Calculated properties

1. B1 lithium chloride, biaxially strained by +3% in the (110) plane: DFT (PBE) (remark: doubtful) hole conductivity effective mass (directional harmonic mean) 1.161 m_0
2. orthorhombic Mn₃Fe₂Ni [Pmm2]: MACE-MPA-0 (machine-learned potential) formation energy per atom 0.02 eV per atom